Computed values

Crystal, Space group, Case, Theory, Median mean free path (MFP) of heat-conducting phonons [nm], Median heat-carrier speed [km s⁻¹], Median lifetime of heat-carrying phonons [ps]
VMnCuS4, #74, calculated at 600 K, r2SCAN, 49, 3.0, 13
SrCo2As2O8, #2, calculated at 300 K, r2SCAN+U, 12, 2.6, 3.9